Calculations on K<sub>4</sub>AgAuSb<sub>2</sub> (C2/m, #12) with HSE (remark: doubtful: it includes the strain energy of another functional's geometry) yield an E<sub>mix</sub> (ref. K<sub>2</sub>AuSb and K<sub>2</sub>AgSb, both Cmcm) of -0.326 meV per atom.